We ran optB88-vdW on Zn substituting for In in Ni3InN in Pm-3m (1 in 8) (remark: doubtful: it includes the strain energy of another functional's geometry) and found that its substitution energy is -0.26 eV.
We ran r²SCAN+D3(BJ) on Bi substituting for Te in HfTiSe3Te in P3m1 (1 in 4) and found that its substitution energy is 1.45 eV.
When an In_{Ga} center in GaCo4Y2Ge3 in P-4m2, #115 (1 in 4) is calculated with GAM (remark: doubtful: it includes the strain energy of another functional's geometry), the substitution energy is 1.31 eV.
When a Cr_{Fe} center in D019 SnFe3 in P6_3/mmc, #194 (1 in 18) is calculated with PET-OMat-S (machine-learned potential), the substitution energy is 0.56 eV.